Calculated properties

r²SCAN gives the (11-3) surface of Zr2Ta3Ge4 [P21/c] a work function of 3.69 eV.